Simulation summary

crystal & system & method & remark & stable charge state at the VBM of Si0.25Ge0.75 [e] & lowest-energy charge state with the Fermi level at the Si0.25Ge0.75 CBM [e] \\
\hline
near-interface V_O–H complex for SiO2 on strain-relaxed Si0.25Ge0.75(001) & 0.0 Å into the a-SiO2 from interface 1 & DFT (r2SCAN) & one site in one model; shallow levels aren't counted & 1 & -1 \\